Calculated properties

## 4H-SiC (P63mc), Mo on Si's site, 4H polytype, charge 0, spin 1, on the quasi-cubic site of Si, about C3v symmetry
DD-PBE0 on HSE06 geometries results
spin population summed over all C atoms: 0.22 electrons
spin population summed over all Mo atoms: 1.52 electrons
spin population summed over all Si atoms: 0.26 electrons